Simulation summary

MgPt3In2 [P-3m1]
functional: MACE-MPA-0 (machine-learned potential)
remark: without LO-TO splitting
highest zone-center phonon: 235 cm-1